Computed values

With r2SCAN meta-GGA, we obtain for BeCdSn2As4 (I-4) an E_form of -0.2 eV per atom.

With WC, we obtain for Cs2AuI (R3m) an E_form of -0.9 eV per atom.

Calculations on Mo2TiTe6 (R-3) with BEEF-vdW yield an E_form of -0.3 eV per atom.

With DFT (PBEsol), we obtain for LiHfCu4 (F-43m) an E_form of -0.1 eV per atom.

With DFT-LDA, we obtain for NbCdBr4 (C2/m) an E_form of -1.1 eV per atom.

With DFT (PBEsol), we obtain for In2GaAl3N6 (P31m) an E_form of -0.8 eV per atom.

With r2SCAN+D3(BJ)-ATM, we obtain for Na2CdSnTe4 (I-4) (remark: doubtful: it includes the strain energy of another functional's geometry) an E_form of -0.6 eV per atom.

With SCAN, we obtain for SnSi3Ge6 (Cm) (remark: doubtful: it includes the strain energy of another functional's geometry) an E_form of 0.1 eV per atom.

Calculations on MgHg4Se2Te3 (R3m) with MACE-MPA-0 (machine-learned potential) yield an E_form of -0.3 eV per atom.

With HSE06 hybrid DFT, we obtain for WMoIrPt (Pmmm) an E_form of -0.3 eV per atom.

With HSE06 hybrid DFT, we obtain for NbTiCN (P-6m2) (remark: doubtful: it includes the strain energy of another functional's geometry) an E_form of -0.9 eV per atom.

Calculations on Ge5C3 (R3m) with r2SCAN meta-GGA yield an E_form of 0.5 eV per atom.

Calculations on LaLuScAu3 (I4/mmm) with DFT (PBEsol) yield an E_form of -0.8 eV per atom.

With PET-OMAD-S (machine-learned potential), we obtain for In6GaAlSb8 (R3m) an E_form of -0.1 eV per atom.

With PET-OMat-S (machine-learned potential), we obtain for NbPt3S8 (P-3m1) (remark: doubtful: it includes the strain energy of another functional's geometry) an E_form of -0.4 eV per atom.

With DFT-LDA, we obtain for SrTl (Pm-3m) an E_form of -0.5 eV per atom.

With r2SCAN meta-GGA, we obtain for Mg3ZnO (Pm-3m) an E_form of -1.0 eV per atom.

Calculations on HgGaBr4 (P-1) with rVV10 yield an E_form of -0.9 eV per atom.

Calculations on Pt2Cu2InSn (I4mm) with MACE-MPA-0 (machine-learned potential) yield an E_form of -0.3 eV per atom.

With r2SCAN+D3(BJ), we obtain for HfTiSe2Te2 (P2/m) an E_form of -1.2 eV per atom.

With PET-OMat-S (machine-learned potential), we obtain for V2Ti2CN (Pm) an E_form of -0.9 eV per atom.

Calculations on KTlPb2Br6 (R3) with rev-vdW-DF2 yield an E_form of -1.3 eV per atom.

Calculations on Mg2ZnO3 (P42/mmc) with LAK (remark: doubtful: it includes the strain energy of another functional's geometry) yield an E_form of -2.5 eV per atom.

Calculations on ZnGePAs (I212121) with HSE06 hybrid DFT (remark: doubtful: it includes the strain energy of another functional's geometry) yield an E_form of -0.2 eV per atom.

With PET-OMAD-S (machine-learned potential), we obtain for AgCd2InSe4 (I-42m) an E_form of -0.5 eV per atom.

With DFT (PBEsol), we obtain for CaSc2SnO6 (R3) an E_form of -2.9 eV per atom.

With SevenNet-l3i5 (machine-learned potential), we obtain for Fe4Pd3Pt (C222) an E_form of -0.1 eV per atom.

With DFT-LDA, we obtain for Sn5Si3 (Amm2) an E_form of 0.1 eV per atom.

Calculations on Rb2AuAgTe2 (C2/m) with DFT-LDA (remark: doubtful: it includes the strain energy of another functional's geometry) yield an E_form of -0.5 eV per atom.

Calculations on Li4CuNCl2 (Immm) with r2SCAN meta-GGA yield an E_form of -1.2 eV per atom.

With PET-OMAD-S (machine-learned potential), we obtain for VGeAs (I4mm) an E_form of -0.3 eV per atom.

With r2SCAN+SOC, we obtain for CSi3Ge4 (P3m1) an E_form of 0.3 eV per atom.